With RPBE on r2SCAN geometries, we obtain for Rh on Si's site in Mo3Si (Pm-3n) (remark: not checked against measurements) a solution energy (against bulk Rh and bulk Si) of 1.19 eV.
With r²SCAN, we obtain for an excess Ir atom in non-crystalline La2O3 (q = +2, midgap Fermi level, mean over the most stable site in each supercell) (remark: not checked against measurements; a learned potential made the glass; the glass settled further in some cells) a solution energy (against bulk Ir) of 1.59 eV and a solution energy (against a free Ir atom) of -5.52 eV.